MoOCl₃ in P2₁/c, #14; r²SCAN+U+rVV10; mean Bader charge (Mo) 2.24 e; mean Bader charge (O) -0.68 e; mean Bader charge (Cl) -0.52 e
Ca8Mn3N8 in C2/m; r2SCAN meta-GGA; mean Bader charge (Ca) 1.45 e; mean Bader charge (Mn) 0.67 e; mean Bader charge (N) -1.70 e
La₂MnTiS₆ (lanthanum manganese titanium sulfide) in P2₁/c, #14; r2SCAN meta-GGA; mean Bader charge (La) 1.96 e; mean Bader charge (Mn) 1.29 e; mean Bader charge (Ti) 1.88 e; mean Bader charge (S) -1.18 e
Tl₂PbNiO₆ (thallium lead nickel oxide) in C2, #5; r²SCAN+U; mean Bader charge (Tl) 1.56 e; mean Bader charge (Pb) 2.09 e; mean Bader charge (Ni) 1.37 e; mean Bader charge (O) -1.10 e
C₁₂H₁₄CuN₄O₄ in P2₁, #4; r²SCAN+rVV10; mean Bader charge (Cu) 1.16 e; mean Bader charge (C) 0.65 e; mean Bader charge (O) -1.25 e; mean Bader charge (N) -1.31 e; mean Bader charge (H) 0.09 e
Os₂O₅ (osmium oxide) in C2/c, #15; r2SCAN meta-GGA; mean Bader charge (Os) 2.37 e; mean Bader charge (O) -0.95 e
Sr-Ag-Al compound Sr₂AgAl₇ in P4mm, #99; r2SCAN meta-GGA; mean Bader charge (Sr) 1.33 e; mean Bader charge (Ag) -1.80 e; mean Bader charge (Al) -0.12 e
Na6Fe2(CO3)4(SO4) in Fddd; r²SCAN+U; mean Bader charge (Na) 0.90 e; mean Bader charge (Fe) 1.54 e; mean Bader charge (C) 2.36 e; mean Bader charge (S) 4.03 e; mean Bader charge (O) -1.37 e
Sc₃Ti₂TaN₆ (scandium titanium tantalum nitride) in C2/m, #12; r2SCAN meta-GGA; mean Bader charge (Sc) 1.77 e; mean Bader charge (Ti) 1.85 e; mean Bader charge (Ta) 2.25 e; mean Bader charge (N) -1.88 e
C₆H₈NO₃P in P2₁, #4; r²SCAN+rVV10; mean Bader charge (C) -0.08 e; mean Bader charge (H) 0.33 e; mean Bader charge (P) 3.69 e; mean Bader charge (O) -1.51 e; mean Bader charge (N) -1.26 e
KCoIrCl6 in C2; r²SCAN+U+rVV10; mean Bader charge (K) 0.87 e; mean Bader charge (Co) 1.27 e; mean Bader charge (Ir) 1.07 e; mean Bader charge (Cl) -0.54 e
Sr₂CaScSe₄ (strontium calcium scandium selenide) in P2/m, #10; r²SCAN+rVV10; mean Bader charge (Sr) 1.44 e; mean Bader charge (Ca) 1.46 e; mean Bader charge (Sc) 1.69 e; mean Bader charge (Se) -1.51 e
Y-Pd-Au compound YPd₄Au₈ in I4/mmm, #139; r2SCAN meta-GGA; mean Bader charge (Y) 2.01 e; mean Bader charge (Pd) -0.03 e; mean Bader charge (Au) -0.24 e
NaGeO(AsO4) in C2/c; r2SCAN meta-GGA; mean Bader charge (Na) 0.89 e; mean Bader charge (Ge) 2.61 e; mean Bader charge (As) 2.85 e; mean Bader charge (O) -1.27 e
V₃SiB₄ in Pmmm, #47; r2SCAN meta-GGA; mean Bader charge (V) 1.13 e; mean Bader charge (Si) 0.10 e; mean Bader charge (B) -0.88 e
Y-Rh-Ir-Ga compound YRhIrGa₂ in I-4m2, #119; r2SCAN meta-GGA; mean Bader charge (Y) 1.84 e; mean Bader charge (Rh) -0.79 e; mean Bader charge (Ir) -1.25 e; mean Bader charge (Ga) 0.10 e
Cs₃CdPu₂S₆ (cesium cadmium plutonium sulfide) in C2/m, #12; r²SCAN+rVV10; mean Bader charge (Cs) 0.78 e; mean Bader charge (Cd) 1.02 e; mean Bader charge (Pu) 1.93 e; mean Bader charge (S) -1.21 e
Tl₂BaGeBr₆ in P2₁/c, #14; r²SCAN+rVV10; mean Bader charge (Tl) 0.69 e; mean Bader charge (Ba) 1.55 e; mean Bader charge (Ge) 1.04 e; mean Bader charge (Br) -0.66 e
K2TiPo3 in C2/c; r²SCAN+rVV10; mean Bader charge (K) 0.79 e; mean Bader charge (Ti) 1.42 e; mean Bader charge (Po) -1.00 e
C₁₂H₁₂IN₃O in P-1, #2; r²SCAN+rVV10; mean Bader charge (C) 0.21 e; mean Bader charge (H) 0.12 e; mean Bader charge (O) -1.22 e; mean Bader charge (N) -1.00 e; mean Bader charge (I) 0.19 e
Mg-In-Sn compound Mg₃In₄Sn₂ in C2/c, #15; r2SCAN meta-GGA; mean Bader charge (Mg) 1.45 e; mean Bader charge (In) -0.63 e; mean Bader charge (Sn) -0.92 e
Hf-Ta-Ga compound HfTa₂Ga₄ in I4/mmm, #139; r2SCAN meta-GGA; mean Bader charge (Hf) 1.48 e; mean Bader charge (Ta) 0.62 e; mean Bader charge (Ga) -0.68 e
Ba-Pd-Ag-Au compound Ba₆PdAgAu₂ in R3, #146; r2SCAN meta-GGA; mean Bader charge (Ba) 1.03 e; mean Bader charge (Pd) -1.70 e; mean Bader charge (Ag) -1.35 e; mean Bader charge (Au) -1.56 e
argyrodite-type Ag₇TaS₆ in Pc, #7; r2SCAN meta-GGA; mean Bader charge (Ag) 0.39 e; mean Bader charge (Ta) 2.03 e; mean Bader charge (S) -0.80 e
RaCuAmS₃ (radium copper americium sulfide) in Cmcm, #63; r2SCAN meta-GGA; mean Bader charge (Ra) 1.53 e; mean Bader charge (Cu) 0.44 e; mean Bader charge (Am) 1.70 e; mean Bader charge (S) -1.22 e
NiSe₂O₅ in Pbcn, #60; r²SCAN+U; mean Bader charge (Ni) 1.42 e; mean Bader charge (Se) 2.10 e; mean Bader charge (O) -1.13 e
AlHf4S8 in F-43m; r2SCAN meta-GGA; mean Bader charge (Al) 2.32 e; mean Bader charge (Hf) 2.03 e; mean Bader charge (S) -1.30 e
BaGe5 in Imma; r2SCAN meta-GGA; mean Bader charge (Ba) 1.31 e; mean Bader charge (Ge) -0.26 e
Ca-La-Co-Ga compound CaLa₂Co₄Ga₂ in C2/m, #12; r2SCAN meta-GGA; mean Bader charge (Ca) 1.31 e; mean Bader charge (La) 1.24 e; mean Bader charge (Co) -0.66 e; mean Bader charge (Ga) -0.58 e
ScZrIn3 in P21/c; r2SCAN meta-GGA; mean Bader charge (Sc) 1.36 e; mean Bader charge (Zr) 0.93 e; mean Bader charge (In) -0.76 e
Sc₂ZrAuN (scandium zirconium gold nitride) in P4/mmm, #123; r2SCAN meta-GGA; mean Bader charge (Sc) 1.59 e; mean Bader charge (Zr) 1.61 e; mean Bader charge (Au) -2.76 e; mean Bader charge (N) -2.03 e
PrCo(CN)₆ in P6₃/mmc, #194; r2SCAN meta-GGA; mean Bader charge (Pr) 2.37 e; mean Bader charge (Co) 1.02 e; mean Bader charge (C) 0.94 e; mean Bader charge (N) -1.51 e